First-principles data

| crystal | system | method | remark | energy with respect to the mean of the two adjacent charge states (positive means this state is never stable) [eV] |
|---|---|---|---|---|
| amorphous Ga-Zn oxide (Ga:Zn = 5:1) | O vacancy (charge +1; the missing O was bonded to 3 Ga; nearest metals Ga at 1.7 Å, Ga at 1.7 Å, Ga at 1.9 Å, Ga at 3.2 Å and Zn at 3.3 Å) | HSE06 | not checked against measurements; a learned potential made the glass | 1.03 |